DFT results

formula & system & functional & remark & C–H bond length [Å] & z − z(top heavy atom of the adsorbate-free surface) [Å] \\
\hline
anatase TiO2(001) hydroxylated to 4.7 terminal OH groups/nm² & C atom (bonded to H and 2 N; C-N 1.33 Å) of intact adsorbed 1,2,4-triazole, at a coverage of 0.78/nm² & r2SCAN+rVV10 & the real surface's full reconstruction is left out & 1.08 & 2.4 \\